Formula & Space group & Case & Functional & Remark & -d ln D/d(1/k$_{BT}$) at 300 °C, D being the net-transport (not tracer) diffusivity of Lu [eV] & log10 of the mass-transport (non-tracer) diffusion coefficient of Lu in cm²/s at 100 °C & log10 of the mass-transport (non-tracer) diffusion coefficient of Lu in cm²/s at 300 °C & log10 of the mass-transport (non-tracer) diffusion coefficient of Lu in cm²/s at 400 °C \\
\hline
Al3Lu & Pm-3m & stoichiometric crystal & RPBE + transition-state theory with r2SCAN vibrations & the same calculation in r2SCAN missed its lab check on diffusion in compounds; a lower path may exist & 3.71 & -47.1 & -29.6 & -24.8 \\